DFT results

- orthorhombic HfVCo2Si2 (hafnium vanadium cobalt silicide) (Pmn2_1): SevenNet-0 (machine-learned potential) formation energy -0.74 eV per atom
- trigonal intermetallic Ba3La6Co2Cu (P-31m): PBEsol density 5.582 g/cm³, mean distance to the nearest neighbour 3.086 Å, lattice constant a 7.142 Å, lattice constant c 9.608 Å, mean distance from Co to its 6 nearest neighbours 2.732 Å, mean distance from Cu to its 6 nearest neighbours 2.906 Å
- monoclinic ordered PbS0.4Se0.2Te0.4 (C2/m), neutral Se-on-Pb antisite (SePb) (next to 2 S, 1 Se and 3 Te), pure-element reservoirs, 30-atom supercell: rSCAN (remark: doubtful: it includes the strain energy of another functional's geometry) formation energy 2.12 eV
- rhombohedral Nb2Mo2O11 (niobium molybdenum oxide) (R-3m), freestanding sheet, 2L: HSE12 calculated smallest direct gap 4.111 eV, hole mass (harmonic mean over directions) 1.391 m_e